DFT results

According to CCSD(T) embedded in RPA+, In_i diffusion in SiC (carborundum) (3C, q=+3) (remark: this method missed its lab check) has a migration energy for three-dimensional diffusion of 3.69 eV.
According to r²SCAN+rVV10 with HSE06 band edges, the point defect Sb_Sn in AsCdPSn (I2_12_12_1) (optimal growth conditions for forming the defect) has a defect formation energy at mid-gap of 0.71 eV.
At the HSE06 hybrid DFT level, the point defect Li_Mg in zinc-blende magnesium monosulfide shows an E(+/-) - E_VBM of 0.95 eV and an E_CBM - E(+/-) of 3.57 eV.
At the r2SCAN meta-GGA level, beta-YPS (C2/m) shows a calculated VBM–CBM gap of 5.45 eV.
According to r²SCAN+rVV10 with HSE06 band edges, the point defect C_As in As4CdGeIn2 (I-42m) (optimal growth conditions for forming the defect) has a defect formation energy at mid-gap of 2.86 eV.
According to r2SCAN meta-GGA, the PtRh3Y2 (0001) surface (R-3m) (top layer Pt, then Y) has a work function of 3.64 eV.
According to r2SCAN meta-GGA, the CuSi2Zr (102) surface (P4/nmm) (top layer CuSi, then Zr) has a work function of 4.38 eV.
According to r²SCAN+rVV10, the Ag2CdSnTe4 (001) surface (I-42m) (top layer a half layer of Ag, then 2 Te) has an isotropic surface stress f (tensile positive) of 0.3 N/m.
According to r2SCAN meta-GGA, the (103) surface of CaNi5Si2 (Immm) (ending in Si over 2 Ni) has a surface formation energy of 1.58 J/m².
At the DD-RSH-CAM level, Pb on Bi's site in Bi6HfO8(PO4)2 (C2) (site 4c at 0.01 0 0.35) shows an E(+/-) - E_VBM of 1.32 eV and an E_CBM - E(+/-) of 3.65 eV.
According to r²SCAN with HSE06 band edges, the point defect C_O in ScO2 (scandium dioxide) (C2/m) (chemical potentials from equilibrium with the compound's decomposition products, position 4i, (x, y, z) = (0.4, 0, 0.55)) has a ΔEf(q = +2) with the Fermi energy at the VBM of 3.54 eV and a ΔEf(q = +1) with the Fermi energy at the VBM of 4.50 eV.
At the r²SCAN+rVV10 level, the neutral point defect V_Sr in Mo2O11Se2Sr (P-1) (Sr-rich) shows a ΔEf of 12.02 eV.
At the r²SCAN with HSE06 band edges level, interstitial Ga in GaVO4 (C2/m) shows a PL band width W(300 K) for hole capture by the +2 state of 0.61 eV.
At the r2SCAN meta-GGA level, the neutral point defect V_Ni in AuNi3Si6 (R-3m) (6c position, (x, y, z) = (0, 0, 0.42), nickel-rich environment) shows a formation energy without structural relaxation of 2.79 eV and a total magnetic moment change ΔM of 0.0 μB.
At the HSE06 hybrid DFT level, the O2SeSm2 (0001) surface (P-3m1) (top layer O, then Sm, from the bulk band edges) (remark: 4f levels left out) shows a conduction band minimum below the vacuum level of 1.90 eV.
At the r²SCAN+rVV10 on a learned potential's paths level, V_O migration in Bi2OSe2 (P4/nmm) (ion charge: -2, path: the easiest) shows a diffusion energy barrier of 0.46 eV.